Simulation summary

## LuMo6Se8 in R-3, r2SCAN structure
LAK results
average Fermi velocity: 1.55 ×10⁵ m/s

## In-Ga-O in the amorphous phase (In:Ga at. ratio 1:1), O atom (neighbours Ga at 1.83 Å (which has 4 O), In at 2.14 Å (4 O), In at 2.17 Å (6 O); 2.18 Å from the defect) at an O vacancy (charge +2; the missing O was bonded to 1 In and 2 Ga; nearest metals Ga at 2.3 Å, Ga at 2.3 Å, Ga at 2.6 Å, Ga at 2.8 Å and In at 3.1 Å)
r2SCAN with a full core hole results
remark: such values missed their lab check; a learned potential made the glass
change in oxygen K-edge X-ray absorption onset energy from that of the same atom without the defect: -0.19 eV
shift of the intensity-weighted mean energy of the O K-edge absorption vs. the same atom with the defect absent: -0.11 eV

## the reaction CH3C(C)CH2* → CH3C(C)CH* + H* on Al/Co-terminated CoAl(110)
r2SCAN+rVV10//rev-vdW-DF2 results
remark: the same calculation in rev-vdW-DF2 missed its lab check; the slab's lower magnetic state isn't used
activation energy (Ea) relative to the adsorbed reactant state: 0.79 eV

## (N2)_i in amorphous In–Ga–Zn–O (In:Ga:Zn = 1:3:2), 0 charge state, N2 molecule, neither N coordinated to a metal cation
r2SCAN meta-GGA results
remark: a learned potential made the glass
N–N bond distance: 1.094 Å
highest harmonic vibrational frequency of the defect atoms (host fixed): 2390 cm-1
average Bader effective charge of the N in question: -0.04 e

## one Ru atom on free-standing monolayer InSe with one Se vacancy in the upper face, at its deepest site
r2SCAN+rVV10 results
z (mid-plane of the sheet = 0): -0.01 Å
QTAIM charge of Ru: -0.68 e
site-projected moment of Ru (Hirshfeld scheme): 0.00 Bohr magnetons
M_tot: 0 Bohr magnetons
nearest-neighbor Ru–In distance: 2.59 Å
nearest-neighbor Ru–Se distance: 2.74 Å

## a-InGaZnO4 cooled at a rate of 3 × 10¹² K/s, In atom (bonded to 6 O at 2.07 to 2.38 Å), defect-free, melt-quenched sample 3
HSE06 on r2SCAN geometries results
remark: such values missed their lab check, which had only other elements; a learned potential made the glass
¹¹⁵In quadrupolar coupling constant C_Q: -102 MHz

## Si (elemental silicon), copper at a substitutional site (Cu_Si), overall spin moment 0 μB when the defect charge is -1, 1 μB when it is -2
r2SCAN meta-GGA results
remark: the spin is unsure; such values missed their lab check
PL band width W(0 K) for hole capture by the -2 state: 0.09 eV

## an isolated pair of neutral Mg and Ga atoms, lowest electronic state found, relative to the separate atoms
scalar-relativistic MP2 results
remark: not checked against measurements
E_int at R = 1.1 Å: 39.59 eV
E_int at R = 1.2 Å: 27.05 eV
E_int at R = 1.3 Å: 19.02 eV
E_int at R = 1.4 Å: 13.60 eV
E_int at R = 1.5 Å: 9.805 eV
E_int at R = 1.6 Å: 7.087 eV

## α-cristobalite SiO2(101) surface with 4.9 single silanols/nm², etch step (*O)3Si(OCH3) + HCl(g) → (*O)3SiCl + CH3OH(g) (HCl replacing OCH3), 1.63 nm² supercell
HSE06-D3(BJ)//r2SCAN+rVV10 with a CCSD(T) cluster correction results
remark: r2SCAN+rVV10 missed its lab check on barriers
barrier height ΔE‡ above the adsorbed pre-reaction complex: 1.30 eV
TS energy relative to isolated reactants: 0.92 eV
activation energy of the reverse reaction starting from the adsorbed products: 0.91 eV

## the reaction WO* → W* + O* on Si-terminated tetragonal WSi2(112)
optB88-vdW//rev-vdW-DF2 results
remark: this method puts whole depositions too far uphill; the surface itself rearranges
reaction energy with each species adsorbed separately: 0.88 eV

## amorphous HfO2 film surface with an areal OH density of 6.7/nm², reaction OH* + PhSH → SPh* + H2O (PhSH = benzenethiol), 1.19 nm² surface unit cell
ωB97M-V//r2SCAN+rVV10 results
remark: not checked against measurements; one patch of a glass that a learned potential made
reaction energy with the products still adsorbed, referenced to the separated reactants: -0.99 eV
E(separated products) − E(separated reactants): 0.77 eV
reaction energy from the separated reactants to the separated products, with the surface annealed: 0.55 eV
E_des of the gaseous product: 1.76 eV

## beta-trisilicon tetranitride, complex formed by germanium substituting for silicon and a nitrogen monovacancy (Ge_Si–V_N), N sublattice position coordinated by 3 Si atoms, mean separation 1.73 Å, total spin magnetization 1 μB (charge state 0), 0 μB (charge state -1), metastable state of the -1 defect
DD-r2SCAN results
remark: such values missed their lab check
emission FWHM at 0 K for electron capture in charge state 0: 0.57 eV
PL band width W(0 K) for hole capture by the -1 state: 0.56 eV

## clean (110) facet of Mo, reaction MoCl5 → MoCl4* + Cl* at a full inhibitor layer of (dimethylamino)trimethylsilane (bound by SiMe3(NMe2) → SiC5H14N* + ½ H2; 2.0 per nm²), cell footprint 1.54 nm², gas pressure set to 10 Pa
transition-state theory on r2SCAN+rVV10 results
remark: not checked against measurements; from a constrained structure, not a true saddle; the inhibitors move aside, over an unknown barrier; with estimated vibrations
log10 of the site-normalised net rate (s⁻¹) at 250 °C, parallel reactions not considered: 4.1
log10 of the site-normalised net rate (s⁻¹) at 400 °C, parallel reactions not considered: 4.1
log10 of the site-normalised net rate (s⁻¹) at 550 °C, parallel reactions not considered: 4.0

## amorphous In-Ga-Zn oxide (In:Ga:Zn = 2:1:1), Ga atom (bonded to 4 O at 1.82 to 1.87 Å), defect-free, quenched sample 2
r2SCAN meta-GGA results
remark: such values missed their lab check; a learned potential made the glass
⁷¹Ga quadrupolar coupling constant C_Q: -11.7 MHz
asymmetry parameter η of the electric field gradient tensor: 0.36

## amorphous WO3 with 4.1 OH per nm² (a model of tungsten's native oxide), reaction MoCl5 → MoCl4* + Cl* at a full inhibitor layer of butylphosphonic acid (bound by BuPO3H2 + OH* → PC4H10O3* + H2O; 1.4 per nm²), 1.46 nm² cell
r2SCAN+rVV10 results
remark: not checked against measurements; in the adsorbed product the ligand only bridges to the surface; one patch of a glass that a learned potential made
reaction energy with the products still adsorbed, referenced to the separated reactants: -0.69 eV

## Ag substituting for Al at the (101)[010] symmetric tilt grain boundary in θ-CuAl2, one solute atom per 0.92 nm²
r2SCAN meta-GGA results
remark: not checked against measurements; a lower structure of the clean boundary exists
Rice-Wang ΔW_sep per solute, most favorable free-surface site on either side of the fracture (< 0 embrittling): 0.13 eV
segregation-induced change in ideal work of fracture per unit area, solute at its most stable site on either fracture surface: 0.02 J m-2
fracture-surface segregation energy, lowest over the sites of both surfaces, relative to substitutional solute in bulk CuAl2 (negative = attractive): -0.13 eV

## the gas-phase ligand exchange MoOF4 + AlH(CH3)2 → MoH(O)F3 + Al(CH3)2F
ωB97X-D3(BJ) results
distance between the newly bonded Al and F atoms in the second product: 1.67 Å
Al-F Mayer BO (bond formed, product 2): 1.06
Hirshfeld charge of the aluminum atom in the second product: 0.65 e

## ZnO (zinc(II) oxide), selenium substituting for oxygen (Se_O), electrically neutral
PBEsol (partly with r2SCAN force constants) + T-matrix results
remark: not checked against measurements
frequency of resonant phonon scattering: 1.9 THz

## wz-GaN with a cation-site Yb concentration of 4.17%, zero stress, one Ga46Yb2N48 special quasirandom structure (SQS)
HSE06 hybrid DFT results
remark: not checked against measurements
static dielectric constant in the c-plane, strain-clamped: 9.43
static dielectric constant parallel to c at constant strain, ε∥^S: 10.55

## gaseous IrOI2, name: diiodooxoiridium
binary-encounter-Bethe (BEB) theory on Hartree-Fock orbitals with an ωB97M-V threshold results
remark: not checked against measurements; Hartree-Fock's electronic state may differ from DFT's
total electron ionization cross section at 10 eV: 0.0855 Å²
total electron ionization cross section at 12 eV: 0.917 Å²
total electron ionization cross section at 15 eV: 3.21 Å²
total electron ionization cross section at 20 eV: 6.86 Å²
total electron ionization cross section at 30 eV: 11.5 Å²
total electron ionization cross section at 50 eV: 14.7 Å²

## wet-etch step in which H3PO4 in water breaks the Ge-O bond of the GeO2 cluster model Ge(OH)2F-OGe(OH)3, 3 extra explicit H2O, [etchant] = 1 M, associative pathway
PBE0-D3(BJ)/SMD//B3LYP-D4 results
remark: this method missed its lab check
Gibbs free energy barrier at 25 °C (largest rise from the reactants or any preceding minimum): 41.5 kJ mol⁻¹
log10 of the pseudo-first-order Eyring rate constant per bond in s⁻¹ at 25 °C and 1 mol/L etchant: 5.5

## GaP (gallium(III) phosphide), chlorine substituting for phosphorus (Cl_P), charge +2, atom: P with 4 Ga at 2.31 to 2.39 Å, 3.9 Å from the defect
HSE06 ΔSCF on r2SCAN geometries results
remark: such values missed their lab check, which had only other elements
P 2p core-level binding energy shift from the defect-free crystal: 0.68 eV

## dissociation of adsorbed CH3CHNCH3 into adsorbed CH3CNCH3 and H on the Al/Sc-terminated Al3Sc(111) surface
rev-vdW-DF2 results
remark: not checked against measurements
reaction energy with each species adsorbed separately: -0.04 eV

## H_i near the m-ZrO2(001)/a-SiO2 interface, 6.3 Å deep in the amorphous SiO2 measured from interface #1, number of bonds: 1 to O for charge +1 e, 1 to Si for charge -1 e
r2SCAN meta-GGA results
remark: one site in one model; shallow levels aren't counted; its depth differs with its charge
preferred charge state with EF at the top of the valence band of monoclinic ZrO2: 1 e
stable charge state for a Fermi level at the conduction band bottom of monoclinic ZrO2: -1 e

## gas-phase reaction SiH3N(CH3)2 + HI → SiH2IN(CH3)2 + H2
ωB97M-V//ωB97X-D3(BJ) results
remark: this method missed its lab check on activation energies
enthalpy barrier at 298 K with respect to the free reactants on the singlet potential energy surface: 106.0 kJ mol⁻¹

## amorphous Ga-Zn oxide (Ga:Zn = 1:5), Ga atom (bonded to 4 O; 2.46 Å from the defect) at interstitial H (charge -1; as a hydroxyl; nearest metals Zn at 2.3 Å, Zn at 2.4 Å, Ga at 2.5 Å, Zn at 2.5 Å and Zn at 2.6 Å)
r2SCAN meta-GGA results
remark: such values missed their lab check; a learned potential made the glass; it may ionize in a larger cell; metals trap two of the electrons, and in HSE06 such forms are almost never as stable as charge +1; includes a lasting rearrangement of the glass
⁷¹Ga quadrupolar coupling constant C_Q: 19.9 MHz
asymmetry parameter η of the electric field gradient tensor: 0.75

## aqueous conversion of [Ag(C2H7NO)(H2O)]⁺ (linear, singlet, ligand bound by 1 amine N, protonated at alcohol O) to [Ag(C2H7NO)(H2O)2]⁺ (T-shaped, singlet, ligand bound by 1 amine N, protonated at alcohol O), balanced by liquid water; ligand, in any protonation state: ethanolamine
ωB97M-V/SMD//B3LYP-D4 with 12 explicit outer waters and a learned potential's vibrations results
remark: not checked against measurements; unsure by about 10 kJ/mol
ΔG° at 25 °C: 15.0 kJ mol⁻¹

## the gas-phase ion-pair formation e⁻ + Mo(CO)(PH3) → Mo(CO)⁻ + PH3⁺ + e⁻
B2GP-PLYP-D3(BJ)//ωB97X-D3(BJ) results
remark: not checked against measurements; a ground state's spin is unsure; the neutral has a lower form
thermochemical threshold at 0 K: 10.42 eV

## amorphous In-Zn oxide (In:Zn = 1:2), Zn atom (bonded to 4 O; 3.46 Å from the defect) at an O vacancy holding one H (charge +1; as H on metal; the missing O was bonded to 2 In and 2 Zn; nearest metals Zn at 1.9 Å, In at 2.1 Å, In at 2.3 Å, Zn at 2.9 Å and Zn at 3.5 Å)
r2SCAN meta-GGA results
remark: such values missed their lab check; a learned potential made the glass
C_Q (e²qQ/h) of ⁶⁷Zn: 28.3 MHz
asymmetry parameter η of the electric field gradient tensor: 0.57

## H3PO4-assisted water attack on SiF3–OB(OH)2 with Si–O bond rupture in the aqueous phase (molecular model of borosilicate glass), 3 extra explicit H2O, [etchant] = 1 M, associative pathway
LC-ωPBE-D3(BJ)/SMD//B3LYP-D4 results
remark: this method missed its lab check; the change with temperature is unreliable
log10 of the pseudo-first-order Eyring rate constant per bond in s⁻¹ at 80 °C and 1 mol/L etchant: 4.6
log10 of the pseudo-first-order Eyring rate constant per bond in s⁻¹ at 160 °C and 1 mol/L etchant: 4.1

## amorphous multicomponent oxide with In, Ga and Zn cations in a mole ratio of 10:1:1, O atom (neighbours Ga at 1.86 Å (which has 4 O), In at 2.06 Å (5 O), In at 2.17 Å (3 O); 3.22 Å from the defect) at an O vacancy (charge 0; the missing O was bonded to 3 In; nearest metals In at 1.4 Å, In at 2.1 Å, In at 2.2 Å, In at 3.2 Å and In at 3.6 Å)
LAK ΔSCF on r2SCAN geometries results
remark: not checked against measurements; a learned potential made the glass
EB(O 1s) − ⟨EB(O 1s, defect-free film)⟩: 0.52 eV

## hexafluorobutadiene adsorbed on fluorinated α-Al2O3(0001), with 15.3 bridging F per nm², adsorbed as the whole molecule, 0.73 per square nanometre
ωB97M-V//r2SCAN+rVV10 results
remark: not checked against measurements
E_ads (negative for stable adsorption): -0.39 eV